| Formula | Case | Functional | Remark | Bader charge on the attacked La atom [e] | net atomic charge of the leaving O from Bader analysis [e] | AIM charge on the chlorine atom from the reactant molecule [e] | Transferred-H Bader charge [e] |
|---|---|---|---|---|---|---|---|
| a-La₂Si₂O₇ | reaction La-O + HCl → La-Cl + H-O of one molecule with one La-O bond, at a single 2.41 Å bond chosen for a low-lying transition state, where the attacked La has 7 O neighbours and the leaving O has 1 Si and 2 La neighbours at 97° and 121° to that bond, in the product | r²SCAN+rVV10 | a learned potential made the glass; other bonds change too; the molecule falls apart with no barrier; the attacked bond doesn't fully break | 2.23 | -1.48 | -0.75 | 0.63 |